[r²SCAN] TiAuAl2(111) surface (P4/mmm): workfunction = 4.39 eV